First-principles data

r²SCAN+rVV10 predicts that AgHg2GaTe4 in I-4 has a cutoff MFP giving half of the total lattice thermal conductivity at room temperature by the BTE with the r2SCAN meta-GGA of 28.3 nm and a four-phonon contribution to the total scattering rate of heat-carrying phonons at room temperature (BTE, r2SCAN) of 35.4 %.

r²SCAN+U gives Cd2Ni3TeO8 in P4_332 a largest atom-resolved magnetic moment of 1.68 μB, a magnetic polarization J of 0.00 T and an energy gain of the FM state over the most stable alternative spin configuration of -1 meV per magnetic atom.